Computed values

Crystal & Symmetry & Case & Functional & Remark & Result & experimental value \\
\hline
Bi2 O8 Sc1 Y1 & C2 & - & HSE & - & calculated lowest direct bandgap 2.33 eV; calculated fundamental gap including spin–orbit effects 2.28 eV & - \\
As11 Gd1 Sb12 Te36 & Cm & - & r2SCAN+rVV10 & the magnetic order is undecided & maximum on-site magnetic moment 7.06 μB; saturation magnetisation μ_0M_s 0.04 T; min(E$_{non}$-FM) − E$_{FM}$ 0.0 meV per magnetic atom & - \\
Ni8 O9 & R$\bar{3}$m & - & r2SCAN+U+rVV10 & - & bulk elastic modulus 213 GPa & - \\
O5 Ti1 Tl2 & Pnma & - & r²SCAN & - & formation energy from the elements -1.75 eV atom⁻¹ & - \\
Ge2 Hg1 Mg1 P4 & I$\bar{4}$ & - & r2SCAN+rVV10 & - & formation energy from the elements -0.20 eV atom⁻¹ & - \\
O7 Re2 & P2$_1$2$_1$2$_1$ & - & r²SCAN & - & bulk elastic modulus 18 GPa & - \\
Nb1 O7 Y3 & C222$_1$ & start: r²SCAN & GW (G0W0@r2SCAN) & - & calculated band gap E$_g$ 5.00 eV & - \\
Ba4 O13 Sc6 & Iba2 & - & r²SCAN & - & shear modulus G 56 GPa; Young's modulus of elasticity 143 GPa & - \\
LiScCo2Sn2 & P-3m1 & - & r²SCAN & - & shear modulus G 42 GPa; Young's modulus of elasticity 99 GPa & - \\
Nb(SeO3)F3 & P3 & - & r2SCAN+rVV10 & - & atomic volume 14.1 Å³ per atom & - \\
B2 RbF & - & - & r²SCAN & - & formation energy from the elements -2.82 eV atom⁻¹ & RbF (rock-salt, Fm-3m): formation enthalpy = -549.1 kJ/mol, or -2.846 eV/atom (298 K) \\
Cu1 Mg2 Ni3 & R$\bar{3}$m & - & r²SCAN & - & atomic volume 13.1 Å³ per atom & - \\
chalcopyrite LiInSe$_2$ & - & (1 0 1) surface & r²SCAN & - & surface energy γ 0.48 J m⁻² & - \\
Al2 Co3 Ga4 Ir2 & P$\bar{3}$m1 & - & GGA-PBEsol & - & mass density 10.12 g/cm3; E$_{compound}$ − E$_{competing}$ phases 84 meV atom⁻¹; D(E$_F$) 0.32 per eV per atom & - \\
Mn2Co8Ir10B & P-6m2 & (0001) surface & r²SCAN & - & WF 5.11 eV & - \\
B1 In1 La3 & Pm$\bar{3}$m & - & r²SCAN & - & shear modulus G 25 GPa; Young's modulus of elasticity 65 GPa & - \\
Hf2GaGe2Te & Cmcm & - & r2SCAN+rVV10 & - & mass density 10.07 g/cm3; E$_{coh}$ per atom 5.14 eV atom⁻¹; D(E$_F$) 0.312 per eV per atom & - \\
CaYMgNbO6 & P21 & - & HSE & - & calculated lowest direct bandgap 5.49 eV; calculated fundamental gap including spin–orbit effects 5.42 eV & - \\
CrVO4-type TlPO$_4$ & - & - & r2SCAN+rVV10 & - & magnetic moment 0.00 μ_B/atom & - \\
Al1 As1 & Pbam & - & r2SCAN+rVV10 & - & formation energy from the elements -0.56 eV atom⁻¹ & Al1 As1 (F-43m): formation enthalpy = -29 kcal/mol \\
Ag3Al5S9 & Cc & (11-1) surface & r2SCAN+rVV10 & - & surface energy γ 0.70 J m⁻² & - \\
Ba3 Ge4 Se1 & P6$_3$mc & - & r²SCAN & - & magnetic moment 0.00 μ_B/atom & - \\
Cu4 Sn4 Ti3 & I$\bar{4}$2m & (0 0 1) surface & r²SCAN & may be polar & surface energy γ 1.35 J m⁻² & - \\
Y7H2O7F5 & R3 & - & r²SCAN & - & atomic volume 13.0 Å³ per atom & - \\
Li2 Na4 O10 S2 & I4/mmm & - & r²SCAN & - & bulk elastic modulus 53 GPa & - \\
C1 N4 Sc3 Th1 Ti1 & C2/m & (1 0 0) surface & r²SCAN & - & WF 1.75 eV & - \\
Al6 Sc1 Zr7 & P$\bar{6}$m2 & (10$\bar{1}$0) surface & r²SCAN & - & surface energy γ 1.87 J m⁻² & - \\
Ge4 Mn5 O18 & P$\bar{4}$2$_1$m & - & r²SCAN & - & formation energy from the elements -1.92 eV atom⁻¹ & - \\
Hf3 Se2 & I4/mmm & non-spin-polarized & r2SCAN+rVV10 & - & formation energy from the elements -1.08 eV atom⁻¹ & - \\
Rb1 Sb2 Ta1 & C2/c & - & r²SCAN & - & mass density 5.84 g/cm3; E$_{compound}$ − E$_{competing}$ phases 336 meV atom⁻¹; E$_{coh}$ per atom 3.50 eV atom⁻¹; D(E$_F$) 0.43 per eV per atom & - \\
Ge1 Sb1 Te3 & R$\bar{3}$ & neutral vacant Sb site ($\mathrm{Va_{Sb}}$) & r2SCAN+rVV10 & - & vacancy-induced change in total magnetic moment 0.00 μB & - \\
Ga1 Rb1 Se2 & C2/c & - & the study of doping limits (r2SCAN+rVV10, against HSE06's band edges) & - & n-type Fermi-level pinning position below the conduction band edge 0.13 eV & - \\